Crystal; Space group; Case; Functional; Remark; Result
4H-SiC; P63mc; K-for-C substitution (K_C), 4H, C(h) site, charge state +1, 2 unpaired electrons, free-carrier scattering neglected, defect concentration 1×10²⁰ cm⁻³; HSE06 (partly with r²SCAN force constants) + T-matrix and Boltzmann transport; "the same calculation in r2SCAN missed its lab check on dopants that give free carriers; the defect's scattering is probably a little low; leaves out scattering by the defect's spin or reorientation; from a small supercell, whose images affect the defect strongly"; "mean defect-induced phonon scattering rate at 2 THz 0.67 ns⁻¹; mean defect-induced phonon scattering rate at 3 THz 9.5 ns⁻¹; mean defect-induced phonon scattering rate at 4 THz 530 ns⁻¹; mean defect-induced phonon scattering rate at 6 THz 45 ns⁻¹; mean defect-induced phonon scattering rate at 8 THz 110 ns⁻¹; mean defect-induced phonon scattering rate at 12 THz 160 ns⁻¹"
cubic BAs; -; W at an interstitial site (W_i), electrically neutral, 1x10^20 defects/cc; r²SCAN + T-matrix and Boltzmann transport; "this method missed its lab check; rough, as a distortion around the defect is nearly unstable"; "mean defect-induced phonon scattering rate at 1.5 THz 4.5 ns⁻¹; mean defect-induced phonon scattering rate at 2 THz 24 ns⁻¹; mean defect-induced phonon scattering rate at 3 THz 450 ns⁻¹; mean defect-induced phonon scattering rate at 4 THz 160 ns⁻¹; mean defect-induced phonon scattering rate at 6 THz 140 ns⁻¹; mean defect-induced phonon scattering rate at 8 THz 150 ns⁻¹"